First-principles data

RPBE//rev-vdW-DF2 predicts that the reaction Co(acac)3* → Co(CH3C(O)CHC(CH2)O)(acac)2* + H* on Co/Si-terminated CoSi(100) precovered with 3.8 I per nm² (1.56 nm² cell, acac: acetylacetonate) (remark: the search may have missed a lower arrangement of the layer; the reactant is unbound in this method, so this means little) has an Ea from the adsorbed reactant of 1.24 eV.
RPBE//rev-vdW-DF2 gives CH3CH2I* dissociation to CH2CH2I* + H* on Cl/Ru(0001) with 5.9 Cl atoms/nm² (1.02 nm² cell) (remark: the barrier may be too high, as the path starts above the reactants' lowest state) an Ea from the adsorbed reactant of 1.68 eV and a reverse reaction barrier with respect to separately adsorbed products of 0.52 eV.
r2SCAN+rVV10//rev-vdW-DF2 predicts that the reaction AlH3(N(CH3)3)* → AlH3* + N(CH3)3* on Al-terminated RuAl(100) precovered with 1.9 chd per nm² (1.61 nm² cell, chd: 1,3-cyclohexadiene) (remark: the same calculation in rev-vdW-DF2 missed its lab check on clean surfaces' barriers; only an estimate, as no saddle converged) has an Ea from the adsorbed reactant of 1.19 eV and a transition-state energy referenced to the vapour-phase reactant of -1.33 eV.
rev-vdW-DF2 gives OC(O)CCO(ads) → CC(O)O(ads) + CO(ads) on Ir(100) (remark: this method missed its lab check) an Ea from the adsorbed reactant of 0.40 eV.